According to r2SCAN+rVV10, Ti3V2As3 [P63/mcm, hexagonal] has a density of 6.59 g/cm³, an energy above competing phases of 107 meV/atom, a cohesive energy of 5.06 eV/atom and a states at Fermi level of 0.68 per eV per atom.

At the r²SCAN level, LiMgSiS [R-3m, rhombohedral] shows a density of 1.93 g/cm³, an energy above competing phases of 167 meV/atom and a cohesive energy of 3.58 eV/atom.

According to r2SCAN+rVV10, KSc4O2N3 [R-3m, rhombohedral] has a density of 4.00 g/cm³, an energy above competing phases of 2 meV/atom and a cohesive energy of 6.37 eV/atom.

According to r²SCAN, pyrochlore La2Hf2O7 has a density of 7.93 g/cm³, an energy above competing phases of -70 meV/atom and a cohesive energy of 7.53 eV/atom. Measurements on La2Hf2O7 (Fd-3m) find a density of 7.84 g/cm³ (pyrochlore).

At the r²SCAN level, AcNiC2 [Cc] shows a density of 8.63 g/cm³, an energy above competing phases of 34 meV/atom, a cohesive energy of 6.05 eV/atom and a states at Fermi level of 0.41 per eV per atom.

According to GGA-PBEsol, NaZr3Nb6N6S6 [P-31m, trigonal] has a density of 5.57 g/cm³, an energy above competing phases of 5 meV/atom and a states at Fermi level of 0.23 per eV per atom.

According to r2SCAN+rVV10, TlCl3 [Pnnm] has a density of 4.91 g/cm³, an energy above competing phases of 25 meV/atom and a cohesive energy of 2.49 eV/atom. As measured, TlCl3 (C2/m) has a cohesive energy of 2.23 eV per atom (heats of formation). As measured, TlCl3 (monoclinic, C2/m) has a density of 4.7 g/cm³.

At the r²SCAN level, AgNi2O4 [P2/m, monoclinic] shows a density of 5.76 g/cm³, an energy above competing phases of 19 meV/atom, a cohesive energy of 4.19 eV/atom and a states at Fermi level of 0.28 per eV per atom.

At the r²SCAN level, Ba2MgF6 [I4/mmm] shows a density of 5.15 g/cm³, an energy above competing phases of 6 meV/atom and a cohesive energy of 5.30 eV/atom.

According to r2SCAN+U, NiSeO3 [Pnma, orthorhombic] has a density of 5.59 g/cm³ and an energy above competing phases of 17 meV/atom.

According to r2SCAN+rVV10, Ba5Ag6C32 [P2/m, monoclinic] has a density of 4.34 g/cm³, an energy above competing phases of 38 meV/atom, a cohesive energy of 6.53 eV/atom and a states at Fermi level of 0.23 per eV per atom.

According to r2SCAN+rVV10, ThSnSe3 [Cmcm, orthorhombic] has a density of 7.06 g/cm³, an energy above competing phases of 86 meV/atom and a cohesive energy of 4.91 eV/atom.

At the r2SCAN+rVV10 level, Ca3C16Cl2 [R-3m, rhombohedral] shows a density of 2.39 g/cm³, an energy above competing phases of 54 meV/atom, a cohesive energy of 6.75 eV/atom and a states at Fermi level of 0.16 per eV per atom.

According to r2SCAN+rVV10, PtSnSbS4Cl3 [P-1, triclinic] has a density of 4.40 g/cm³, an energy above competing phases of 23 meV/atom and a cohesive energy of 3.55 eV/atom.

According to r²SCAN, Ca2AgCd3As4 [P-6m2, hexagonal] has a density of 5.55 g/cm³, an energy above competing phases of 89 meV/atom, a cohesive energy of 2.78 eV/atom and a states at Fermi level of 0.30 per eV per atom.

According to r²SCAN, Cr4BeB4 [C2/m, monoclinic] has a density of 5.83 g/cm³, an energy above competing phases of 23 meV/atom, a cohesive energy of 5.07 eV/atom and a states at Fermi level of 0.50 per eV per atom.

According to r²SCAN, MgRu30Zn4Si [P-1, triclinic] has a density of 11.30 g/cm³, an energy above competing phases of 72 meV/atom, a cohesive energy of 5.59 eV/atom and a states at Fermi level of 0.71 per eV per atom.

At the r2SCAN+rVV10 level, YbHgSn2P2 [P-3m1, trigonal] shows a density of 7.68 g/cm³, an energy above competing phases of 20 meV/atom, a cohesive energy of 3.34 eV/atom and a states at Fermi level of 0.46 per eV per atom.

According to r²SCAN, Ti10Bi3O5 [C2/m] has a density of 6.72 g/cm³, a cohesive energy of 5.35 eV/atom and a states at Fermi level of 0.421 per eV per atom.

At the r²SCAN level, Zr4Cd2GaN2 [R3m] shows a density of 7.31 g/cm³, an energy above competing phases of 69 meV/atom, a cohesive energy of 5.17 eV/atom and a states at Fermi level of 0.37 per eV per atom.

At the HSE06 level, TmTaO4 [P2/c, monoclinic] shows a density of 9.61 g/cm³ and an energy above competing phases of -61 meV/atom.

At the r2SCAN+rVV10 level, alpha-Cs2MoO4 [Pnma] shows a density of 4.53 g/cm³, an energy above competing phases of -152 meV/atom and a cohesive energy of 5.03 eV/atom. Experimentally, it has a density of 4.38 g/cm³ (orthorhombic, 298 K).

According to r²SCAN, MnFe2Si3 [Cmmm, orthorhombic] has a density of 6.76 g/cm³, an energy above competing phases of 81 meV/atom, a cohesive energy of 4.66 eV/atom and a states at Fermi level of 0.36 per eV per atom.

At the r²SCAN level, Ac5Ni6Rh4B10C5 [I-4m2, tetragonal] shows a density of 8.93 g/cm³, an energy above competing phases of 27 meV/atom, a cohesive energy of 6.04 eV/atom and a states at Fermi level of 0.25 per eV per atom.